First-principles data

HgGa2SeTe3 (No. 1) / PET-OMat-S (machine-learned potential) / average volume per atom 32.2 A^3/atom
Cd4S2SeTe (No. 156) / HSE06 hybrid DFT / average volume per atom 28.7 A^3/atom
Sr2SbBr (No. 166) / PET-OMAD-S (machine-learned potential) / average volume per atom 35.3 A^3/atom
Nb3RuMo4 (P4/mmm) / GGA-PBEsol / average volume per atom 15.9 A^3/atom